Calculated properties

We ran DD-r²SCANH on Bi2Ti4O11 (C2/m) (+1% biaxial strain in the (001) plane) and found that its theoretical band-gap energy is 3.88 eV. When unstrained Bi2Ti4O11 (monoclinic, C2/c) is measured, the optical gap is 3.24 eV (powder, UV-Vis diffuse reflectance).